DFT results

We ran r2SCAN+rVV10 on Ce-doped tetragonal HfO₂ (P42/nmc) with 12.5% of the cation sites substituted (Hf₂₈Ce₄O₆₄ SQS supercell, one configuration, matched to the polar phase's (111) plane at +2% biaxial strain, own lowest-energy orientation) (remark: the tetragonal cell is distorted, and is tetragonal only on average) and found that its V/N_cation is 34.57 Å^3 and its in-plane film stress, averaged over the two in-plane directions (tensile > 0) is 3.5 GPa.

We ran r2SCAN+rVV10 on the polar Pca2₁ phase of ZrO₂ with 3.12 cat.% Gd and F on 1.56% of anion sites (0 GPa, one Zr₃₁GdO₆₃F quasirandom supercell, spatially uniform +P to −P switching, cross-plane oxygen motion through Pbcm) (remark: 4f levels left out) and found that its transition-state cell volume normalised by the number of cation sites is 33.30 Å^3 and its calculated electronic band gap (at the transition state) is 4.5 eV.

We ran r2SCAN+rVV10 on layered hexagonal (held flat) Ga0.75Sc0.25N with B on 8.33% of the cation sites (stress-free, one quasi-random Ga32Sc12B4N48 cell) and found that its V/N_cation is 22.77 Å^3 and its c-to-a ratio is 1.421.

When polar orthorhombic HfO₂ (space group Pca2_1) with 3.12% of the cations replaced by Gd and 3.12% by Ta (0 GPa, one Hf₃₀GdTaO₆₄ quasirandom supercell, spatially uniform +P to −P switching, cross-plane oxygen motion through Pbcm) is calculated with r2SCAN+rVV10 (remark: 4f levels left out), the transition-state cell volume normalised by the number of cation sites is 32.46 Å^3 and the calculated electronic band gap (at the transition state) is 4.3 eV.